GGA-PBEsol run on AlGa2N4Sc [#6], Pb_Sc center, 1 of 4 replaced finished: total magnetization of the cell = 0.925 μB, maximum local spin moment = 0.172 μB